At the hybrid DFT (HSE06) level, PdCu [Pmmn] shows a B_0 of 149 GPa.
At the MS-PBEl level, Pd2Ru3Ta3 [Pmmm] shows a computed electronic band gap of 0.00 eV.
According to PBEsol+SOC, PdCo [Pmma] (-3% biaxial strain parallel to (001)) has a net spin moment of 1.11 μB/atom. In experiments on unstrained PdCo (Fm-3m), the saturation moment per atom is 1.16 μB (extrapolated to 0 K and infinite field, magnetic induction).
At the OFR2 level, C20H20F6O4PS12 [P-1] (under 1 GPa pressure) shows a computed electronic band gap of 0.00 eV.
At the PET-OMat-S+D3(BJ) (machine-learned potential) level, MgZn3Cd2S2Se4 [Cm] shows a cell volume per atom of 23.9 Å3/atom.
According to PBEsol+SOC, hexagonal Gd2O3 [P-3m1] (+1.6% biaxial strain in the (11-20) plane) has a net spin moment of 2.78 μB/atom.
At the PET-OMAD-S (machine-learned potential) level, Pb5SO8 [P21/c] (+2% biaxial strain in the (001) plane, other dimensions held) shows a strain energy E_s of 2.621 meV/atom and a mean in-plane stress σ_∥ (positive = tensile) of 1.050 GPa.
According to DFT-PBEsol, cubic double perovskite barium zinc tungstate has a θ_D^el of 399.2 K.
According to HSEsol, ReVTe4 [Cm] (under 4 GPa pressure) has a computed electronic band gap of 0.00 eV.
According to DFT (r2SCAN), Zr3Hf2N4 [P-3m1] (under 6 GPa pressure) has a unit cell dimension a of 3.194 angstrom, a lattice parameter c of 13.10 angstrom, a mass per unit volume of 9.851 g/cm³, an average distance from each atom to its closest neighbor of 2.250 angstrom, a shortest bond length from Hf to its first coordination sphere of 2.214 angstrom and a longest Hf bond length in the first coordination shell of 2.235 angstrom.
At the vdW-DF-C09 level, TiPtSe4 [P2/m] shows an average DOS within approximately ±0.2 eV of the Fermi level of 0.237 states/eV per atom.
According to hybrid DFT (HSE06), Zr2In [Cmcm] has a computed electronic band gap of 0.00 eV.